{"compound": "Sr3Sc2O6", "space_group": "I4/mmm", "method": "DFT (PBEsol)", "volume [Å³ per atom]": 14.7}
{"compound": "h-TiAl2", "method": "HSE03", "lowest optical phonon at the zone centre (negative if imaginary) [cm⁻¹]": 223.0}
{"compound": "Pb2Sn4Te3Se3", "space_group": "C2/m", "method": "r2SCAN meta-GGA", "volume [Å³ per atom]": 30.6}
{"compound": "MgAg2SiS4", "space_group": "I-42m", "system": "P = 2 GPa", "method": "r2SCAN+D3(BJ)", "lowest optical phonon at the zone centre (negative if imaginary) [cm⁻¹]": 44.41, "mean electronic relative permittivity": 5.374, "long-wavelength refractive index (mean over directions)": 2.318, "birefringence (extraordinary less ordinary index)": 0.153}